crystal; space group; case; functional; remark; magnetization M [μB/atom]
Ru2FeAl; Fm-3m; spins up-up-down-down; HSE06; -; 0.08
MnNi2; P21/m; -1.5% uniaxial strain along [100]; PBEsol; -; 0.00
Mg7CuO8; P4/mmm; -; PBEsol; -; 0.03
Ta4V5; P-3m1; on the lattice of Ta4Nb5; LDA; -; 0.00
Cu2CrSe4; Aem2; -; mBEEF; -; 0.11
PbMn2Cl6; P-31m; +2% uniaxial strain along [0001], other dimensions held; PBEsol; -; 1.11
ErAgTe2; P-421m; -; HSE06; -; 0.75
Ag2NiGeSe4; I-4; spins alternating (001) planes; LDA; -; 0.00
Ru6Co; R-3m; at 1.5 GPa; r²SCAN; -; 0.45
murdochite-type Mg6MnO8; -; -1% uniaxial strain along [001]; PBEsol; -; 0.20
PtCuF6; R-3; at 4 GPa; PBEsol; doubtful: the cells may be in different spin or electronic states, so their differences needn't come from the stated change; 0.12
AlMn; P4/mmm; -; MS2; not the ground state; 0.00
Sr2LuFeO6; Fm-3m; -2% biaxial strain in the (001) plane; HSE06; not the ground state; 0.30
ScVB2O6; R-3; -; Hartree-Fock; -; 0.20
Co2Pt; Cmcm; -3.6% uniaxial strain along [100]; MS-PBEl; -; 1.33
CrCoPt6; P4mm; +2% biaxial strain in the (001) plane; r²SCAN; -; 0.00
Rh5Fe; P4/mmm; at 15 GPa; rMS-RPBEl; not the ground state; 0.41
Ba3Ta2CrO9; P-3m1; -; HSE06; -; 0.13
Co2CuIn; P4/mmm; -; SCAN; -; 0.82
Ni8CuAg; P4/m; -; HSE06; -; 0.61
Ni2Cu3; Immm; +2% biaxial strain in the (100) plane; HISS; doubtful: the cells may be in different spin or electronic states, so their differences needn't come from the stated change; 0.38
C4H12Br4FeP; F-43m; +1% biaxial strain in the (001) plane; DSH; -; 0.23
Cu2CoO3; Pmmn; -; HSE06; doubtful; 0.17
Gd2O3; P63/mmc; -; HSE06; -; 2.80